1. InSeS (P21/c, no. 14): PBEsol+D3(BJ) mean atomic volume 24.0 Å3/atom
2. CoAsTe (Pmn21): HISS (remark: doubtful) theoretical min. direct gap 0.631 eV
3. AgIn (P4/nmm, no. 129): r2SCAN-L mean atomic volume 21.7 Å3/atom
4. TaNbAsP (Pmm2): HSE12s mean atomic volume 16.4 Å3/atom
5. Na3Ag3Sb2 (R-3m, no. 166): DFT (PBEsol) B0 30 GPa
6. BGa3P3Sb (P3m1, no. 156): DFT-LDA D(E) averaged from about 0.2 eV below to about 0.2 eV above EF 0.150 states/eV per atom
7. Ba2Pd2SiGe5 (Amm2), +3.6% shear strain between [010] and [100]: HISS D(E) averaged from about 0.2 eV below to about 0.2 eV above EF 0.291 states/eV per atom, σ_shear 0.848 GPa
8. cadmium selenide (P42/mnm, no. 136): r2SCAN0 theoretical band gap 2.59 eV; vs experiment: CdSe (phase not stated): band gap 1.74 eV (direct, approximate)
9. Sn2TaSe4Te2 (C2/m), +0.5% biaxial strain in the (001) plane: rVV10 lattice constant a 14.12 Å, b-axis lattice constant 3.839 Å, unit-cell parameter c 9.583 Å, mass density 6.414 g/cm³, mean distance to the closest neighbouring atom 2.729 Å, shortest bond length from Se to its first coordination sphere 2.649 Å
10. AlB3N4 (P-43m, no. 215), at 8 GPa: DFT (PBEsol) mean atomic volume 6.8 Å3/atom
11. NbAg5 (P4/mmm, no. 123): r2SCAN meta-GGA enthalpy of formation 0.11 eV atom⁻¹
12. BiSb3Se6 (Cm, no. 8): PET-OMAD-S+D3(BJ) (machine-learned potential) enthalpy of formation -0.27 eV atom⁻¹
13. Na2In4I3Cl3 (C2, no. 5): r2SCAN meta-GGA enthalpy of formation -1.13 eV atom⁻¹
14. TiNbCr4 (F-43m, no. 216): HSE06 hybrid DFT mean atomic volume 13.2 Å3/atom
15. ScGa2AlN4 (R-3m, no. 166): OFR2 enthalpy of formation -0.95 eV atom⁻¹
16. Mn4ZnSSeTe3 (Cm, no. 8): HSE06 hybrid DFT (remark: not the ground state) theoretical band gap 1.33 eV